First-principles data

According to EAM (force field), Mo1 W2 Zr1 (space group P2/m) (+4.5% shear strain between [001] and [010]) has a strain energy of 11.87 meV per atom and a shearing stress of 4.983 GPa.
At the DFT (LDA) level, Al1 O3 Sc1 (space group R3c) (+0.8% biaxial strain in the (0001) plane) shows a strain energy of 1.797 meV per atom and a mean in-plane normal stress in the tension-positive convention of 3.954 GPa.
At the DFT-PBEsol level, Ca2 H3 O6 P1 (space group P-62m) (+3.6% uniaxial strain along [0001]) shows a strain energy of 3.629 meV per atom and a uniaxial stress σ (positive in tension) of 3.457 GPa.
At the GFN1-xTB (tight binding) level, ordered Sn<sub>0.25</sub>Si<sub>0.25</sub>Ge<sub>0.5</sub> (space group R3m) (+3% biaxial strain in the (0001) plane, other dimensions held) shows a strain energy of 19.28 meV per atom and a mean in-plane normal stress in the tension-positive convention of 3.671 GPa.
At the SevenNet-0 (machine-learned potential) level, Au2Cu2In3Sn (space group Pmm2) (+1% biaxial strain in the (001) plane, other dimensions held) shows a strain energy of 1.592 meV per atom and a mean in-plane normal stress in the tension-positive convention of 1.226 GPa.
At the DFT-PBEsol level, Dion–Jacobson RbLaTa<sub>2</sub>O<sub>7</sub> (+1% biaxial strain in the (110) plane) shows a strain energy of 1.193 meV per atom and a mean in-plane normal stress in the tension-positive convention of 1.478 GPa.
According to MACE-MPA-0 (machine-learned potential), ZrCo6Ge3Si3 (space group P-6m2) (+1.6% uniaxial strain along [1-100], other dimensions held) has a strain energy of 2.936 meV per atom and a uniaxial stress σ (positive in tension) of 4.535 GPa.
At the EAM (force field) level, Au1 Pd1 (space group R-3m) (-1.5% biaxial strain in the (10-10) plane, other dimensions held) shows a strain energy of 8.983 meV per atom and a mean in-plane normal stress in the tension-positive convention of -6.303 GPa.
According to GFN1-xTB (tight binding), Co3 Ge1 Ni1 Si3 (space group R3) (+1.5% shear strain between [11-20] and [1-100]) has a strain energy of 0.558 meV per atom and a shearing stress of 0.988 GPa.
At the MACE-MPA-0 (machine-learned potential) level, Nb1 O4 Ti1 (space group Cmmm) (+3.38% shear strain between [001] and [010]) shows a strain energy of 3.447 meV per atom and a shearing stress of 2.857 GPa.
According to DFT (LDA), ordered W<sub>0.5</sub>Mo<sub>0.5</sub>Si<sub>2</sub> (space group Cmmm) (+3% biaxial strain in the (100) plane, other dimensions held) has a strain energy of 41.69 meV per atom and a mean in-plane normal stress in the tension-positive convention of 15.65 GPa.
According to SevenNet-0 (machine-learned potential), RbVMnO6 (space group Imma) (+2.25% biaxial strain in the (100) plane) has a strain energy of 6.124 meV per atom and a mean in-plane normal stress in the tension-positive convention of 3.105 GPa.
At the PBE+D3(BJ) level, AsNbO4 (space group Pmn21) (+2.4% uniaxial strain along [001]) shows a strain energy of 0.697 meV per atom and a uniaxial stress σ (positive in tension) of 0.955 GPa.
According to PET-OMat-S (machine-learned potential), ordered Ga<sub>0.8</sub>Al<sub>0.2</sub>As (space group I-4) (-2.4% biaxial strain in the (001) plane) has a strain energy of 9.377 meV per atom and a mean in-plane normal stress in the tension-positive convention of -2.679 GPa.
According to SevenNet-0 (machine-learned potential), Ge4 Ni3 Ru1 (space group Pm) (+1.2% uniaxial strain along [001]) (remark: doubtful: it relaxed to a cell whose proportions differ from the given one's by over 8%) has a strain energy of 0.185 meV per atom and a uniaxial stress σ (positive in tension) of 0.366 GPa.
At the PET-OMat-S (machine-learned potential) level, InGaO3 (space group R-3) (-0.5% uniaxial strain along [1-100]) shows a strain energy of 0.188 meV per atom and a uniaxial stress σ (positive in tension) of -1.033 GPa.